(110) tetragonal MnFe4Ni5 surface (No. 83), thickness t = 7.8 Å by PET-OMat-S (machine-learned potential) => surface energy per unit area 2.53 J/m^2
(110) cubic ScIrCoSn surface (No. 216), thickness t = 6.7 Å by SevenNet-l3i5 (machine-learned potential) => surface energy per unit area 1.15 J/m^2
Zr2O (P-3m1), (11-20) surface, 8.2 Å film by GGA-PBEsol => surface energy per unit area 1.96 J/m^2
(001) orthorhombic KLiCu2Br4 surface (No. 23), thickness t = 4.2 Å by r²SCAN => surface energy per unit area 0.11 J/m^2
(100) tetragonal Hf2CrSi2 surface (No. 127), thickness t = 16.0 Å by r²SCAN (remark: doubtful: it includes the strain energy of another functional's geometry) => surface energy per unit area 2.20 J/m^2
Na2Nb2Se3S (P3m1), (11-20) surface, 5.2 Å film by HSE (remark: doubtful: it includes the strain energy of another functional's geometry) => surface energy per unit area 0.88 J/m^2
(101) tetragonal PdS surface (No. 131), thickness t = 6.0 Å by PET-MAD-S 1.6 (machine-learned potential) => surface energy per unit area 0.79 J/m^2
(001) orthorhombic LaAlGe2 surface (No. 63), thickness t = 11.8 Å by r2SCAN+SOC (remark: doubtful: it includes the strain energy of another functional's geometry) => surface energy per unit area 0.55 J/m^2
(100) orthorhombic BeSiN2 surface, thickness t = 12.4 Å by GGA-PBEsol => surface energy per unit area 2.58 J/m^2
(10-10) delafossite YCuO2 surface (No. 166), thickness t = 6.1 Å by r²SCAN (remark: doubtful: it includes the strain energy of another functional's geometry) => surface energy per unit area 1.75 J/m^2
(100) orthorhombic Ga3Al2P3Sb2 surface (No. 44), thickness t = 8.1 Å by r²SCAN => surface energy per unit area 0.72 J/m^2
(10-10) rhombohedral Sc4CoPd2Zn surface (No. 166), thickness t = 6.6 Å by PET-OMat-S (machine-learned potential) => surface energy per unit area 1.30 J/m^2
(100) tetragonal Ti2Nb5Mo surface (No. 139), thickness t = 4.6 Å by GGA-PBEsol => surface energy per unit area 2.25 J/m^2
Ba2AuSb (Fm-3m), (110) surface, 11.5 Å film by SevenNet-0 (machine-learned potential) => surface energy per unit area 0.32 J/m^2
(001) orthorhombic TlNiO3 surface (No. 62), thickness t = 10.4 Å by HSE (remark: doubtful: it includes the strain energy of another functional's geometry) => surface energy per unit area 0.85 J/m^2
(100) monoclinic Ag8In3 surface (No. 12), thickness t = 4.5 Å by PET-OMAD-S (machine-learned potential) => surface energy per unit area 1.06 J/m^2
(101) tetragonal RhCu2Al3 surface (No. 123), thickness t = 11.4 Å by TM (remark: doubtful: it includes the strain energy of another functional's geometry) => surface energy per unit area 2.01 J/m^2
CaMg2Cu4 (I4/mmm), (100) surface, 13.1 Å film by DFT-LDA (remark: doubtful: it includes the strain energy of another functional's geometry) => surface energy per unit area 1.31 J/m^2
IrRh2In3 (Cmmm), (010) surface, 19.7 Å film by r²SCAN => surface energy per unit area 1.36 J/m^2
BaLa2Co (R-3m), (11-20) surface, 8.1 Å film by GGA-PBEsol => surface energy per unit area 0.78 J/m^2
(10-10) trigonal RhCo surface (No. 164), thickness t = 9.0 Å by SevenNet-0 (machine-learned potential) => surface energy per unit area 2.01 J/m^2
(110) cubic MnRhCoZn surface (No. 216), thickness t = 6.1 Å by PET-OMat-S (machine-learned potential) => surface energy per unit area 1.76 J/m^2
(110) tetragonal Ag4Sn surface (No. 87), thickness t = 9.2 Å by PET-MAD-S 1.6 (machine-learned potential) => surface energy per unit area 0.99 J/m^2
(110) orthorhombic LaY3In2 surface (No. 26), thickness t = 14.0 Å by GGA-PBEsol => surface energy per unit area 1.14 J/m^2
MgMn2F6 (R-3), (10-11) surface, 9.2 Å film by LDA+U (remark: doubtful: it includes the strain energy of another functional's geometry) => surface energy per unit area 0.59 J/m^2
(10-10) trigonal Fe2Co surface (No. 164), thickness t = 6.9 Å by r²SCAN => surface energy per unit area 2.90 J/m^2
(10-10) rhombohedral InTeS2 surface (No. 166), thickness t = 4.4 Å by HSE (remark: doubtful: it includes the strain energy of another functional's geometry) => surface energy per unit area 0.43 J/m^2
(100) tetragonal ZrAl2Si surface (No. 139), thickness t = 3.8 Å by HSE (remark: doubtful: it includes the strain energy of another functional's geometry) => surface energy per unit area 1.79 J/m^2
V2RhC (R3m), (11-20) surface, 4.3 Å film by MACE-MPA-0 (machine-learned potential) => surface energy per unit area 2.83 J/m^2
GaAlAsSb (Pmm2), (100) surface, 10.5 Å film by GGA-PBEsol => surface energy per unit area 0.67 J/m^2
(10-10) hexagonal Ir5Co surface (No. 189), thickness t = 4.0 Å by MACE-MPA-0 (machine-learned potential) (remark: not the ground state) => surface energy per unit area 2.72 J/m^2
(100) orthorhombic Nb3AsP2 surface (No. 43), thickness t = 7.1 Å by PET-OMat-S (machine-learned potential) => surface energy per unit area 2.02 J/m^2